Within MACE-MPA-0 (machine-learned potential), tetragonal TiW [P42/mmc, tetragonal] is found to have an energy relative to the Fd-3m order of 15.24 meV/atom. Within BLYP, orthorhombic NbW [Cmmm, orthorhombic] (remark: doubtful: it includes the strain energy of another functional's geometry) is found to have an energy relative to the Fd-3m order of 13.56 meV/atom. Within DFT (LDA), orthorhombic ordered Ta0.5Nb0.5 [Pmm2, orthorhombic] (remark: doubtful: it includes the strain energy of another functional's geometry) is found to have an energy relative to the Fd-3m order of -2.532 meV/atom.